crystal	symmetry	case	measured	functional	incompressibility [GPa]
monoclinic ordered Y3Sc0.5In0.5N4	P2/m	-	-	PET-MAD-S 1.6 (machine-learned potential)	156
LiAuGa2	Fm-3m	on the lattice of LiIrGa2	-	PBEsol	160
fluorite CdF2	Fm-3m	-	bulk modulus = 105.4 GPa (adiabatic)	LDA+U	128
rhombohedral ordered AlP0.5As0.5	R3m	-	-	PET-MAD-S 1.6 (machine-learned potential)	73
Ni3Cu5	P2/m	-	-	SevenNet-0 (machine-learned potential)	158
rhombohedral BAlAsSb	R3m	-	-	PET-OMAD-S (machine-learned potential)	80
kyanite (Al2SiO5)	P-1	-	bulk modulus = 191.3 GPa (kyanite, 298 K)	PBEsol	179
Ga3PAs2	I-4m2	-	-	PET-OMat-S (machine-learned potential)	64